Within r2SCAN, rhombohedral NbMoN₂ [R3̄m, No. 166] is found to have an E_form of -0.6 eV per atom.
orthorhombic W₂SSe₃ [Pmn2₁, No. 31] was studied in PET-OMat-S+D3(BJ) (machine-learned potential), where its E_form equals -0.7 eV per atom.
Within MACE-MPA-0 (machine-learned potential), Pt2NiPdGe2Si2 [Pm] is found to have an E_form of -0.5 eV per atom.
Within MACE-MPA-0 (machine-learned potential), Tl2TeI6 [Fm-3m] is found to have an E_form of -0.5 eV per atom.